First-principles data

When Cu₃P₂O₈ [R3, no. 146] is calculated with PBEsol+DMFT (remark: not the ground state), the largest long-lived d-shell local moment in the paramagnetic state is 0.903 μB and the largest instantaneous d-shell magnetic moment is 0.956 μB.

We ran PBEsol+DMFT on a neutral Co vacancy in CaCo₄P₂ [P4₂/mnm, no. 136] (28-atom cell) (remark: doubtful: the result may owe much to the strain of another method's geometry) and found that its largest long-lived d-shell local moment in the paramagnetic state is 0.470 μB and its largest instantaneous d-shell magnetic moment is 1.483 μB.

When the (11-20) surface of TiVN [P3m1] (5.8 Å film) is calculated with PBEsol+DMFT, the largest long-lived d-shell local moment in the paramagnetic state is 1.027 μB, the largest instantaneous d-shell magnetic moment is 2.114 μB and the quasiparticle mass renormalisation is 1.813.

When YNi₂GeP [I4mm, no. 107] is calculated with PBEsol+DMFT, the largest long-lived d-shell local moment in the paramagnetic state is 0.051 μB and the largest instantaneous d-shell magnetic moment is 0.972 μB.

We ran PBEsol+DMFT on W₂Mo₂Ni [P1, no. 1] and found that its largest long-lived d-shell local moment in the paramagnetic state is 0.128 μB, its largest instantaneous d-shell magnetic moment is 1.738 μB and its quasiparticle mass renormalisation is 1.169.

When the neutral Fe self-interstitial in Na₂Fe₂OSe₂ [I4/mmm, no. 139] (35-atom cell) is calculated with PBEsol+DMFT, the largest long-lived d-shell local moment in the paramagnetic state is 3.445 μB and the largest instantaneous d-shell magnetic moment is 3.509 μB.

When a Zn substitutional on Ni (site 1 of 2) in Pt₅Ni₃ [P4/mmm, no. 123] (16.7% Zn) is calculated with PBEsol+DMFT, the largest long-lived d-shell local moment in the paramagnetic state is 0.369 μB and the largest instantaneous d-shell magnetic moment is 1.075 μB.

We ran PBEsol+DMFT on Mn₂PtNi₅ [Pbam, no. 55] and found that its largest long-lived d-shell local moment in the paramagnetic state is 3.554 μB and its largest instantaneous d-shell magnetic moment is 3.714 μB.

When TiSiC₂ [Pmc2₁, no. 26] is calculated with PBEsol+DMFT, the largest long-lived d-shell local moment in the paramagnetic state is 0.033 μB and the largest instantaneous d-shell magnetic moment is 1.450 μB.

We ran PBEsol+DMFT on Fe3Ni5 [Cmmm] and found that its largest long-lived d-shell local moment in the paramagnetic state is 2.305 μB and its largest instantaneous d-shell magnetic moment is 2.614 μB.

We ran PBEsol+DMFT on a Mo substitutional on Fe in ScFeC₂ [P4/nmm, no. 129] (1 in 8) and found that its largest long-lived d-shell local moment in the paramagnetic state is 0.551 μB and its largest instantaneous d-shell magnetic moment is 1.801 μB.

We ran PBEsol+DMFT on a neutral Pt vacancy in TiCo2Pt [P4/mmm] (32-atom cell) and found that its largest long-lived d-shell local moment in the paramagnetic state is 0.435 μB and its largest instantaneous d-shell magnetic moment is 1.603 μB.

When the (001) face of Pd₄Ag [Immm, no. 71] (6.9 Å film) is calculated with PBEsol+DMFT, the largest long-lived d-shell local moment in the paramagnetic state is 0.149 μB, the largest instantaneous d-shell magnetic moment is 0.695 μB and the quasiparticle mass renormalisation is 1.297.

When CoCrP2 [P21/m] is calculated with PBEsol+DMFT, the largest long-lived d-shell local moment in the paramagnetic state is 0.309 μB, the largest instantaneous d-shell magnetic moment is 1.887 μB and the quasiparticle mass renormalisation is 1.321.

When a (001) film of Fe3Pt2 (about 9 Å thick ({100} on the underlying cubic axes), with Co for the outermost Fe) is calculated with PBEsol+DMFT, the largest long-lived d-shell local moment in the paramagnetic state is 2.607 μB and the largest instantaneous d-shell magnetic moment is 2.836 μB.

We ran PBEsol+DMFT on the (100) face of Rh₈Pd [I4/mmm, no. 139] (8.0 Å film) and found that its largest long-lived d-shell local moment in the paramagnetic state is 0.269 μB, its largest instantaneous d-shell magnetic moment is 1.340 μB and its quasiparticle mass renormalisation is 1.305.